Relaxed structures from a DFT study of tricarbonyl(1,3-cyclohexadiene)ruthenium adsorbed on diamond(100)-(2×1), with one H on each dimer atom

They can include metastable forms and reference structures, such as a clean host or a free molecule. Learned potentials proposed many of the starting structures, and made any amorphous part.

A slab (C137H40O3Ru), relaxed in r2SCAN+rVV10 with the first 64 atoms held:
181
Lattice="10.0616 0 0 0 10.0616 0 0 0 29" pbc="T T F"
H 0 0.053 5.001
H 2.515 0.054 5
H 5.031 0.055 5
H 7.546 0.054 5
H 0 2.539 5.028
H 2.516 2.54 5.028
H 5.031 2.541 5.029
H 7.546 2.54 5.028
H 0 5.085 5
H 2.516 5.085 5
H 5.031 5.085 5.001
H 7.546 5.085 5
H 0 7.57 5.028
H 2.517 7.57 5.029
H 5.031 7.57 5.028
H 7.545 7.57 5.029
C 0 0.473 6.012
C 2.515 0.473 6.011
C 5.031 0.474 6.012
C 7.546 0.473 6.011
C 0 2.096 6.029
C 2.515 2.097 6.029
C 5.031 2.097 6.03
C 7.546 2.097 6.029
C 0 5.504 6.012
C 2.515 5.504 6.012
C 5.031 5.504 6.012
C 7.546 5.504 6.012
C 0 7.127 6.03
C 2.516 7.127 6.03
C 5.031 7.127 6.029
C 7.546 7.127 6.03
C 1.258 0.11 6.818
C 3.773 0.11 6.818
C 6.288 0.11 6.818
C 8.804 0.11 6.818
C 1.258 2.446 6.843
C 3.773 2.446 6.844
C 6.289 2.446 6.844
C 8.804 2.446 6.843
C 1.258 5.141 6.818
C 3.773 5.141 6.819
C 6.288 5.141 6.819
C 8.804 5.141 6.818
C 1.258 7.477 6.843
C 3.774 7.477 6.843
C 6.288 7.477 6.843
C 8.804 7.477 6.843
C 1.258 3.808 7.638
C 3.773 3.808 7.638
C 6.289 3.808 7.638
C 8.804 3.808 7.638
C 1.258 8.839 7.638
C 3.773 8.839 7.638
C 6.288 8.839 7.638
C 8.804 8.839 7.638
C 1.258 1.258 7.823
C 3.773 1.258 7.823
C 6.288 1.258 7.823
C 8.804 1.258 7.823
C 1.258 6.289 7.823
C 3.773 6.289 7.824
C 6.288 6.289 7.824
C 8.804 6.289 7.823
C 0 3.809 8.563
C 2.515 3.809 8.563
C 5.031 3.809 8.563
C 7.546 3.809 8.563
C 0 8.839 8.563
C 2.515 8.839 8.564
C 5.03 8.839 8.563
C 7.546 8.839 8.563
C 0 1.261 8.675
C 2.515 1.261 8.675
C 5.03 1.261 8.675
C 7.546 1.26 8.675
C 0 6.292 8.675
C 2.515 6.292 8.675
C 5.031 6.292 8.675
C 7.546 6.292 8.675
C 0 2.556 9.457
C 2.515 2.556 9.457
C 5.031 2.556 9.456
C 7.546 2.555 9.456
C 0 7.587 9.457
C 2.515 7.587 9.457
C 5.031 7.587 9.457
C 7.546 7.587 9.457
C 0 0.008 9.569
C 2.515 0.008 9.569
C 5.031 0.008 9.569
C 7.546 0.008 9.569
C 0 5.039 9.569
C 2.515 5.039 9.569
C 5.031 5.039 9.569
C 7.546 5.039 9.568
C 1.258 2.558 10.309
C 3.773 2.559 10.308
C 6.289 2.558 10.307
C 8.804 2.558 10.308
C 1.258 7.589 10.309
C 3.773 7.589 10.309
C 6.288 7.589 10.308
C 8.804 7.589 10.308
C 1.258 0.008 10.495
C 3.773 0.008 10.495
C 6.288 0.008 10.494
C 8.804 0.008 10.494
C 1.258 5.04 10.494
C 3.773 5.04 10.494
C 6.289 5.04 10.493
C 8.804 5.04 10.494
C 1.258 1.371 11.29
C 3.773 1.371 11.288
C 6.289 1.37 11.288
C 8.805 1.371 11.288
C 1.257 3.707 11.313
C 3.773 3.708 11.312
C 6.289 3.707 11.312
C 8.804 3.707 11.313
C 1.257 6.402 11.29
C 3.773 6.402 11.289
C 6.289 6.402 11.288
C 8.804 6.402 11.289
C 1.258 8.737 11.315
C 3.773 8.737 11.315
C 6.288 8.737 11.314
C 8.804 8.737 11.314
C 0 1.722 12.103
C 2.516 1.722 12.103
C 5.03 1.72 12.1
C 7.547 1.721 12.101
C 0 3.345 12.12
C 2.515 3.346 12.119
C 5.032 3.346 12.118
C 7.546 3.345 12.119
C 0 6.751 12.104
C 2.515 6.751 12.103
C 5.032 6.75 12.102
C 7.546 6.751 12.102
C 0 8.374 12.121
C 2.515 8.373 12.121
C 5.031 8.373 12.121
C 7.546 8.374 12.12
H -0.001 1.28 13.105
H 2.515 1.276 13.104
H 5.026 1.268 13.097
H 7.552 1.27 13.1
H 2.511 3.774 13.127
H 5.038 3.777 13.125
H 7.547 3.769 13.129
H 10.06 3.767 13.131
H 2.515 6.313 13.106
H 5.035 6.308 13.102
H 7.547 6.311 13.102
H 10.059 6.312 13.106
H 0 8.792 13.133
H 2.516 8.789 13.134
H 5.03 8.789 13.134
H 7.546 8.791 13.132
H 6.297 2.24 14.761
H 3.82 2.799 14.796
O 8.137 5.481 15.491
O 3.723 6.606 15.53
C 5.759 2.351 15.695
C 4.38 2.667 15.715
C 7.129 5.084 15.87
C 4.407 5.76 15.894
Ru 5.51 4.348 16.571
C 6.398 2.348 16.978
H 7.481 2.268 16.973
C 3.84 2.94 17.013
H 2.832 3.344 17.037
H 5.843 0.607 18.086
H 3.599 1.131 18.126
C 5.703 1.692 18.152
C 4.207 2.042 18.175
C 5.671 4.966 18.367
H 6.187 2.007 19.078
H 3.942 2.537 19.111
O 5.751 5.261 19.471

A slab (C137H40O3Ru), relaxed in r2SCAN+rVV10 with the first 64 atoms held:
181
Lattice="10.0616 0 0 0 10.0616 0 0 0 29" pbc="T T F"
H 0 0.053 5.001
H 2.515 0.054 5
H 5.031 0.055 5
H 7.546 0.054 5
H 0 2.539 5.028
H 2.516 2.54 5.028
H 5.031 2.541 5.029
H 7.546 2.54 5.028
H 0 5.085 5
H 2.516 5.085 5
H 5.031 5.085 5.001
H 7.546 5.085 5
H 0 7.57 5.028
H 2.517 7.57 5.029
H 5.031 7.57 5.028
H 7.545 7.57 5.029
C 0 0.473 6.012
C 2.515 0.473 6.011
C 5.031 0.474 6.012
C 7.546 0.473 6.011
C 0 2.096 6.029
C 2.515 2.097 6.029
C 5.031 2.097 6.03
C 7.546 2.097 6.029
C 0 5.504 6.012
C 2.515 5.504 6.012
C 5.031 5.504 6.012
C 7.546 5.504 6.012
C 0 7.127 6.03
C 2.516 7.127 6.03
C 5.031 7.127 6.029
C 7.546 7.127 6.03
C 1.258 0.11 6.818
C 3.773 0.11 6.818
C 6.288 0.11 6.818
C 8.804 0.11 6.818
C 1.258 2.446 6.843
C 3.773 2.446 6.844
C 6.289 2.446 6.844
C 8.804 2.446 6.843
C 1.258 5.141 6.818
C 3.773 5.141 6.819
C 6.288 5.141 6.819
C 8.804 5.141 6.818
C 1.258 7.477 6.843
C 3.774 7.477 6.843
C 6.288 7.477 6.843
C 8.804 7.477 6.843
C 1.258 3.808 7.638
C 3.773 3.808 7.638
C 6.289 3.808 7.638
C 8.804 3.808 7.638
C 1.258 8.839 7.638
C 3.773 8.839 7.638
C 6.288 8.839 7.638
C 8.804 8.839 7.638
C 1.258 1.258 7.823
C 3.773 1.258 7.823
C 6.288 1.258 7.823
C 8.804 1.258 7.823
C 1.258 6.289 7.823
C 3.773 6.289 7.824
C 6.288 6.289 7.824
C 8.804 6.289 7.823
C 0 3.809 8.563
C 2.515 3.809 8.563
C 5.031 3.809 8.563
C 7.546 3.809 8.563
C 0 8.839 8.563
C 2.515 8.839 8.563
C 5.031 8.839 8.563
C 7.546 8.839 8.563
C 0 1.261 8.675
C 2.515 1.261 8.675
C 5.031 1.261 8.675
C 7.546 1.261 8.675
C 0 6.292 8.675
C 2.515 6.292 8.675
C 5.031 6.292 8.675
C 7.546 6.292 8.675
C 0 2.556 9.456
C 2.515 2.556 9.456
C 5.031 2.556 9.456
C 7.546 2.556 9.457
C 0 7.587 9.457
C 2.515 7.587 9.457
C 5.031 7.587 9.457
C 7.546 7.587 9.457
C 0 0.008 9.569
C 2.515 0.008 9.568
C 5.031 0.008 9.568
C 7.546 0.008 9.569
C 0 5.039 9.569
C 2.515 5.039 9.569
C 5.031 5.039 9.569
C 7.546 5.039 9.569
C 1.257 2.558 10.308
C 3.773 2.558 10.307
C 6.289 2.558 10.308
C 8.804 2.558 10.308
C 1.258 7.589 10.308
C 3.773 7.589 10.308
C 6.288 7.589 10.308
C 8.804 7.589 10.308
C 1.257 0.008 10.494
C 3.773 0.008 10.493
C 6.288 0.009 10.494
C 8.804 0.009 10.494
C 1.258 5.04 10.494
C 3.773 5.04 10.494
C 6.288 5.04 10.494
C 8.804 5.04 10.494
C 1.257 1.371 11.287
C 3.773 1.371 11.287
C 6.289 1.371 11.288
C 8.804 1.371 11.289
C 1.257 3.707 11.313
C 3.773 3.707 11.312
C 6.289 3.707 11.313
C 8.803 3.707 11.313
C 1.258 6.402 11.289
C 3.773 6.402 11.288
C 6.288 6.402 11.29
C 8.804 6.402 11.289
C 1.257 8.737 11.314
C 3.773 8.738 11.313
C 6.289 8.737 11.314
C 8.804 8.737 11.314
C 0 1.721 12.102
C 2.515 1.72 12.099
C 5.031 1.721 12.101
C 7.546 1.722 12.103
C 0 3.345 12.119
C 2.515 3.344 12.119
C 5.03 3.344 12.119
C 7.546 3.345 12.121
C 0 6.751 12.103
C 2.516 6.751 12.102
C 5.03 6.752 12.102
C 7.546 6.751 12.104
C 0 8.374 12.12
C 2.515 8.374 12.12
C 5.031 8.374 12.12
C 7.546 8.374 12.12
H 2.513 1.268 13.096
H 5.034 1.273 13.101
H 7.546 1.279 13.105
H 10.06 1.276 13.103
H 2.517 3.769 13.13
H 5.031 3.768 13.129
H 7.545 3.766 13.131
H 10.06 3.77 13.129
H -0.001 6.312 13.104
H 2.517 6.311 13.102
H 5.031 6.311 13.104
H 7.545 6.311 13.106
H 0.001 8.792 13.132
H 2.515 8.792 13.132
H 5.03 8.793 13.132
H 7.546 8.793 13.132
H 3.717 2.315 14.759
H 1.248 2.556 14.827
O 6.03 5.146 15.361
O 1.279 5.816 15.402
H 1.624 0.977 15.479
C 1.723 2.053 15.672
C 3.192 2.414 15.704
C 5.076 4.843 15.921
C 2.154 5.292 15.926
H 0.208 3.126 16.804
H 4.989 1.822 16.863
C 3.957 2.153 16.885
Ru 3.493 4.3 16.852
C 1.03 2.432 16.989
H 0.585 1.547 17.459
C 2.009 3.063 17.956
C 3.321 2.503 18.1
C 3.814 5.527 18.283
H 1.568 3.487 18.854
H 3.844 2.448 19.047
O 3.974 6.254 19.155
